First-principles data

V_O–2F complex near the interface of a-HfO$_2$ on a-In$_2$O$_3$, distance from interface 1 into the amorphous In$_2$O$_3$: 0.6 Å by r2SCAN (remark: one site in one model; a lower structure may be missing; not checked against measurements) => ΔE of the passivation reaction with F$_2$ molecules as reference, E$_F$ = midgap of a-In$_2$O$_3$ (ΔE < 0 exothermic) -6.06 eV, ΔE$_{rxn}$ for passivation from 2 HF releasing H$_2$ (exothermic negative), at mid-gap E$_F$ of amorphous In$_2$O$_3$ -0.42 eV